Computed values

Calculations on (La,Gd):HfO2, tetragonal P42/nmc, 3.12% La plus 3.12% Gd cation-site substitution with compensating vacancies on 1.56% of O sites (stress-free, one quasi-random Hf30LaGdO63 cell) with r2SCAN+rVV10 (remark: the tetragonal cell is distorted, and is tetragonal only on average) yield a V/N_cation of 33.55 Å^3.